First-principles data

[ωB97M(2) with measured sublimation enthalpies and rev-vdW-DF2's formation energy of the solid] reaction Co(tmeda)Cl2(g) + 2 SiH3N(CH3)2(g) → CoSi2(s) + tmeda(g) + 2 HN(CH3)2(g) + H2(g) + 2 HCl(g), tmeda: tetramethylethylenediamine (remark: the same calculation in ωB97M-V missed its lab check): heat of reaction at 298 K (ΔH) = 0.45 eV
[r2SCAN+rVV10] O-covered Al(110) at a coverage of 2.2 O atoms/nm², starting from the clean surface, reaction H2O(g) → O(surface) + H2(g), 0.90 nm² surface cell (remark: this method missed its lab check): mean ΔE_rxn from zero up to this coverage = -1.88 eV
[r2SCAN+rVV10] rearranged form of bare C54-TiSi2(001), after adsorbing 0.6 Cl per nm², reaction 1/2 Cl2(g) → Cl(surface), 1.57 nm² surface cell (remark: not checked against measurements; a rebuilt layer, which a real surface needn't reach): mean ΔE_rxn from zero up to this coverage = -2.92 eV
[PBEsol ΔSCF on r2SCAN+rVV10 geometries] β-Si₃N₄ (0001) facet functionalized with OH at 6.0/nm² and NH at 6.0/nm², C atom (in C8H25HfN4; bonded to 3 H and N; C-N 1.48 Å; one of 2 alike) of reacted Hf(NMe2)4 (turned into C8H25HfN4 (with H from the slab, on O)), surface coverage 0.67 nm⁻² (remark: not checked against measurements; the surface is metastable, as it has a lower form; other products may be lower): C 1s binding energy shift relative to C bonded to 3 H and one N in gas-phase TDMAH = 0.51 eV